Computed values

CaLa5 (P4/mmm), (110) surface, 5.1 Å film; r2SCAN+SOC (remark: doubtful: it includes the strain energy of another functional's geometry); surface energy 0.7 J/m2
Ag2In (P-62m), Cd substituting for In (site 1 of 2), 1 in 9; DFT-LDA (remark: doubtful: the k-mesh, or the interpolation on it, may be too coarse); density of states within about 0.4 eV of the Fermi level 0.255 states/eV per atom
triclinic CrGaSe3 (#2); r2SCAN+rVV10; largest spin moment on one atom 3.044 μB
Ba2V2Ni2AsP3 (C2); PBEsol+DMFT; largest lasting moment of a d shell in the paramagnet 0.853 μB; largest instantaneous moment of a d shell 2.036 μB; mass enhancement of the quasiparticles 1.796